Simulation summary

chalcopyrite copper aluminum diselenide was studied in HSE, where its calculated band-gap energy equals 2.28 eV. In the lab, it shows a band gap of 2.67 eV (direct). chalcopyrite silver aluminum sulfide was studied in HSE, where its calculated band-gap energy equals 3.16 eV. Experiment gives AgAlS2 (I-42d) a band gap of 3.13 eV (chalcopyrite).